Computed values

compound & symmetry & system & functional & calculated band gap [eV] \\
\hline
Y$_{2}$CI$_{2}$ & P$\bar{3}$m1, No. 164 & ultrathin sheet, 1L & DFT (LDA) & 0.41 \\
Ti-Zn-Ga compound TiZnGa & P6$_{3}$/mmc, No. 194 & (11$\bar{2}$0) surface plane, film thickness 8.4 Å & DFT-PBEsol & 0.00 \\
beryllium mercury telluride BeHg$_{4}$Te$_{5}$ & I$\bar{4}$, No. 82 & - & DFT-HSE06 & 0.68 \\
Cd2GeSe4 & I-42m & (101) surface, 5.2 Å film & DFT-HSE06 & 2.97 \\